First-principles data

r2SCAN+U run on Ra2GdWO6 in I4/mmm finished: E_f = -3.0 eV atom⁻¹
r2SCAN+rVV10 run on Zr2Ti3MoCu2 in P4mm finished: E_f = -0.1 eV atom⁻¹
DFT-r2SCAN run on Li4ZnIrO6 in C2 finished: E_f = -1.7 eV atom⁻¹
DFT-r2SCAN run on BaNi2CoO6 in P312 finished: E_f = -1.6 eV atom⁻¹
r2SCAN+U run on Ni3Pt2O8 in C2/m finished: E_f = -0.9 eV atom⁻¹
r2SCAN+U run on Li3MgCo4O8 in R-3m finished: E_f = -1.8 eV atom⁻¹
r2SCAN+rVV10 run on Cs3MnI5 in I4/mcm finished: E_f = -1.5 eV atom⁻¹
r2SCAN+U run on NaBiV2O6 in I4mm finished: E_f = -2.2 eV atom⁻¹
DFT-r2SCAN run on RbMoO3 in Fd-3m, no spin finished: E_f = -2.0 eV atom⁻¹
DFT-HSE06 run on RbAsF6 in R-3 finished: E_f = -2.6 eV atom⁻¹
DFT-PBE run on BaHCl in P4/nmm finished: E_f = -1.6 eV atom⁻¹
r2SCAN+U run on Ti2VO5 in C2/c finished: E_f = -3.0 eV atom⁻¹